Calculated properties

Formula	System	Method	Remark	Result
the reaction Co(CO)4* → Co(CO)3* + CO* on Al/Co-terminated CoAl(110) precovered with 17.6 Co per nm²	0.91 nm² cell	rev-vdW-DF2	-	Co-C distance in the transition state (breaking bond) 2.44 Å; magnitude of the transition state's imaginary frequency (rigid slab) 123 cm-1; net Bader charge on the adsorbate in the transition state -1.87 e; zero-point correction to the forward barrier -0.04 eV
the reaction CoCp(CO)2* + H* → Co(CO)2* + CpH* on Si-terminated CoSi2(111) precovered with 8.1 H per nm²	1.49 nm² cell	rev-vdW-DF2	the layer has a lower arrangement that the search missed; the saddle has no imaginary mode on a rigid slab; a lower path, on which other bonds change too, may exist; the barrier may be too low, as DFT didn't follow the whole path; a lower path may have been missed; DFT didn't follow the whole path	Co-C distance in the transition state (breaking bond) 2.28 Å; C-H distance in the transition state (forming bond) 1.10 Å; net Bader charge on the adsorbate in the transition state -1.19 e; zero-point correction to the forward barrier 0.08 eV